{"compound": "Ir2P (diiridium phosphide)", "space_group": "Fm-3m", "method": "rev-vdW-DF2", "remark": "not checked against measurements", "harmonic Gibbs free energy of formation at 200 °C from solid Ir and black phosphorus [eV atom⁻¹]": -0.347, "harmonic Gibbs free energy of formation at 300 °C from solid Ir and black phosphorus [eV atom⁻¹]": -0.346, "harmonic Gibbs free energy of formation at 400 °C from solid Ir and black phosphorus [eV atom⁻¹]": -0.345}